Computed values

hybrid DFT (HSE06) run on As dangling bond (backed by one As, one Ga and one In) with added NH2 near the interface of Al2O3 on As-terminated In0.5Ga0.5As(001), in the In0.5Ga0.5As, 0.9 Å away from interface 1 with Al2O3, top (001) face, arsenic termination (remark: one site in one model; the site was built around H, so may be tight; a lower structure may be missing; the passivant also bonds to other atoms; its depth differs with its charge; not checked against measurements) finished: passivation reaction energy (negative if exothermic) exchanging atoms with N2 molecules and H2 molecules (Fermi level at mid-gap of In0.5Ga0.5As) = -1.24 eV, passivation reaction energy (negative if exothermic) from NH3, releasing 1/2 H2 (Fermi level at mid-gap of In0.5Ga0.5As) = -0.13 eV